Within optPBE-vdW, ZrMoW2N2 in Amm2, no. 38 is found to have a DOS near EF (about ±0.2 eV) of 0.635 states/eV per atom.
Ta4AlGe in I422, no. 97 was studied in DFT (r2SCAN), where its DOS near EF (about ±0.2 eV) equals 0.550 states/eV per atom, its isotropically averaged Drude plasma energy equals 3.592 eV, its Drude ħω_p (ab-plane component) equals 2.704 eV, its intraband plasma energy for polarisation parallel to the c axis equals 4.908 eV, its directionally averaged resistivity–mean free path product equals 15.75 10⁻¹⁶ Ω m² and its ρλ figure of merit for basal-plane transport equals 25.62 10⁻¹⁶ Ω m².
VCr2SiC4 in P3m1, no. 156 was studied in AM05, where its DOS near EF (about ±0.2 eV) equals 0.370 states/eV per atom.
Within HISS, Ti4GePN2 in P-6m2, no. 187 (cell parameters taken from V4GePN2) is found to have a DOS near EF (about ±0.2 eV) of 0.362 states/eV per atom.
MnInNO in Pmc21, no. 26 was studied in hybrid DFT (HSE06) (remark: not the ground state), where its DOS near EF (about ±0.2 eV) equals 0.045 states/eV per atom, its spin polarization near the Fermi level equals 85.60 % and its maximum local spin moment equals 4.258 μB.
VNi2 in Cmcm, no. 63 was studied in DFT (LDA), where its DOS near EF (about ±0.2 eV) equals 1.014 states/eV per atom, its spin polarization near the Fermi level equals -1.20 % and its maximum local spin moment equals 0.284 μB.
WZrGe2 in P-6m2, no. 187 (cell parameters taken from WTiGe2) was studied in DFT (PBEsol) (remark: doubtful), where its DOS near EF (about ±0.2 eV) equals 0.503 states/eV per atom.
Within rSCAN, Ca2AgAu in Amm2, no. 38 is found to have a DOS near EF (about ±0.2 eV) of 0.572 states/eV per atom and a mean Fermi speed of 5.285 10⁵ m/s.
alpha-VIr (uniaxial [100] strain of -1.5%, laterally clamped) was studied in DFT (r2SCAN), where its DOS near EF (about ±0.2 eV) equals 0.469 states/eV per atom, its mean Fermi speed equals 3.232 10⁵ m/s, its ΔE vs. the undeformed cell equals 4.716 meV atom⁻¹ and its axial stress under uniaxial loading (tensile positive) equals -7.726 GPa.
Within DFT (LDA), NiCu4 in I4/m, no. 87 (+2.4% biaxial strain in (001), no Poisson relaxation) is found to have a DOS near EF (about ±0.2 eV) of 0.446 states/eV per atom.
Co2HfGa in P4/mmm, no. 123 (+1.5% (001) biaxial strain) was studied in DFT (PBEsol), where its DOS near EF (about ±0.2 eV) equals 0.916 states/eV per atom, its mean Fermi speed equals 2.381 10⁵ m/s and its avg. in-plane stress (+ = tension) equals 2.200 GPa.
Within DFT (r2SCAN), VReSb4 in Cm, no. 8 is found to have a DOS near EF (about ±0.2 eV) of 0.557 states/eV per atom.
Within revTPSS, W2Co in I4/mcm is found to have a DOS near EF (about ±0.2 eV) of 0.857 states/eV per atom.
Within hybrid DFT (HSE06), Cu5In in C2/m, no. 12 is found to have a DOS near EF (about ±0.2 eV) of 0.244 states/eV per atom.
corundum V2O3 in R-3c, no. 167 was studied in MGGAC, where its DOS near EF (about ±0.2 eV) equals 0.453 states/eV per atom, its spin polarization near the Fermi level equals 99.56 % and its maximum local spin moment equals 1.892 μB. Experiment gives it an ordered moment of 1.2 μB (for V).
CoSn2 in I4/mcm, no. 140 was studied in DFT (LDA), where its DOS near EF (about ±0.2 eV) equals 0.505 states/eV per atom.
ordered Sr0.5Ca0.5Cd in Amm2, no. 38 (cell parameters taken from SrCaAg2) was studied in hybrid DFT (HSE06), where its DOS near EF (about ±0.2 eV) equals 0.659 states/eV per atom and its mean Fermi speed equals 5.123 10⁵ m/s.
Within rev-vdW-DF2, CaYPdAg in F-43m is found to have a DOS near EF (about ±0.2 eV) of 0.634 states/eV per atom and a mean Fermi speed of 6.264 10⁵ m/s.
PdSn2 in Pnnm, no. 58 was studied in DFT (PBEsol), where its DOS near EF (about ±0.2 eV) equals 0.390 states/eV per atom, its GH equals 32.80 GPa, its Hill Young's modulus EH equals 87.66 GPa, its isotropically averaged Drude plasma energy equals 5.784 eV, its directionally averaged resistivity–mean free path product equals 12.96 10⁻¹⁶ Ω m² and its Voigt-Reuss-Hill Poisson ratio ν_VRH equals 0.337.
Within WC, TaAu in Cmme, no. 67 (pressure: 10 GPa) is found to have a DOS near EF (about ±0.2 eV) of 0.666 states/eV per atom and a mean Fermi speed of 5.030 10⁵ m/s.
Within hybrid DFT (HSE06), TiNb2 in I4/mmm is found to have a DOS near EF (about ±0.2 eV) of 1.437 states/eV per atom and a mean Fermi speed of 3.704 10⁵ m/s.
NiAu in P4/nmm, no. 129 (pressure: 8 GPa) was studied in DFT (r2SCAN), where its DOS near EF (about ±0.2 eV) equals 0.704 states/eV per atom, its mean Fermi speed equals 3.354 10⁵ m/s, its spin polarization near the Fermi level equals -61.18 % and its maximum local spin moment equals 0.659 μB.
Sc4Au3In in R-3m, no. 166 (+2% (10-10) biaxial strain) was studied in LDA (VWN), where its DOS near EF (about ±0.2 eV) equals 0.880 states/eV per atom.
NbV2Rh3 in P4/mmm, no. 123 was studied in DFT (PBEsol), where its DOS near EF (about ±0.2 eV) equals 0.990 states/eV per atom, its GH equals 101.0 GPa, its Hill Young's modulus EH equals 267.4 GPa, its elastic tensor component C11 equals 431.6 GPa, its elastic tensor component C12 equals 125.1 GPa and its elastic tensor component C13 equals 190.3 GPa.